First-principles data

crystal	symmetry	system	functional	remark	result
WHfSiGe3	C2	-	r²SCAN	-	heat of formation -0.13 eV atom⁻¹
NbCu3	Fm-3m, no. 225	-	TM	-	heat of formation 0.09 eV atom⁻¹
ZrTi4Ir	C2/m	+2.25% biaxial strain in the (001) plane, other dimensions held	r²SCAN	-	density of states N(E) averaged over approximately EF ± 0.2 eV 0.950 states/eV per atom; strain energy 15.15 meV/atom; direction-averaged in-plane stress σip (positive for tension) 6.615 GPa
FeCoNi6	P4/mmm	-	GGA-PBEsol	-	single-crystal elastic constant C44 148.9 GPa; polycrystalline Poisson's ratio ν (Hill average) 0.295; polycrystalline longitudinal elastic wave velocity vl 6.343 km/s; polycrystalline shear wave velocity 3.420 km/s; ΘD (elastic) 518.6 K
CaPtAl2	Cmcm, no. 63	-	PET-OMat-S (machine-learned potential)	-	heat of formation -0.86 eV atom⁻¹
CsGaSe2	C2/c	-	rSCAN	doubtful	electron effective mass m* 0.68 m0
Pt5Cu2Ni	R-3m, no. 166	-	BEEF-vdW	-	magnetic moment per atom 0.16 μ_B/atom
Pd2Sn3	P63/mmc, no. 194	-	v2-sregTM	-	density of states N(E) averaged over approximately EF ± 0.2 eV 0.327 states/eV per atom